Computed values

According to PBE+D3(BJ), VNb3S4Se4 (space group P-3m1) (-1% biaxial strain in the (0001) plane) has a strain component in the direction normal to (0001) of 0.549 %.